We ran HSE06 hybrid DFT on Mg2Zn2SeS3 (C2) and found that its calculated band gap is 3.6 eV. We ran r2SCAN meta-GGA on Al2 In2 N3 P1 (Cm) (+1.5% [001] uniaxial strain) and found that its volume is 15 Å³/atom. When C₂H₆Zn (P2₁/c) is calculated with DSH, the calculated band gap is 7.2 eV. When V2 Zn1 Zr3 (P4/mmm) is calculated with GGA-PBEsol (remark: not the ground state; doubtful), the density of states within about 0.2 eV of the Fermi level is 1.553 states/eV per atom, the shear modulus (Hill average) is 31.99 GPa, the Young's modulus (Hill average) is 88.26 GPa, the elastic constant C11 is 158.0 GPa, the elastic constant C12 is 112.0 GPa and the elastic constant C13 is 103.2 GPa. We ran r2SCAN meta-GGA on Rh1 V1 (P2/m) (under biaxial strain of +1% in the (001) plane) and found that its lowest optical phonon at the zone centre (negative if imaginary) is 119.6 cm⁻¹. We ran GGA-PBEsol on Cl6 Pb1 Rb1 Sb1 (P312) and found that its energy of formation is -1.3 eV/atom. When Hf1 Se6 Ti1 Zr1 (Cm) is calculated with rVV10, the energy of formation is -1.2 eV/atom. When Fe1 Mn2 Pb1 (F-43m) is calculated with r2SCAN meta-GGA (remark: not the ground state), the net moment is 2.6 μB/atom. We ran WC on PdCu4Sn (F-43m) and found that its volume is 14 Å³/atom. When Zr₂CS MAX phase (under biaxial strain of +1.5% in the (10-10) plane) is calculated with mBEEF, the density of states within about 0.2 eV of the Fermi level is 0.213 states/eV per atom. When ordered WZrS₃.₅Se₀.₅ (P3m1) is calculated with rVV10, the elastic constant C33 is 52.97 GPa, the elastic constant C44 is 6.93 GPa and the Poisson's ratio (Hill average) is 0.312. We ran HSE06 hybrid DFT on Ag1 F2 (P2₁/c) (under biaxial strain of +1% in the (001) plane) and found that its density of states within about 0.2 eV of the Fermi level is 0.401 states/eV per atom, its energy relative to the unstrained cell is 0.279 meV/atom and its mean in-plane stress, positive in tension is 0.242 GPa.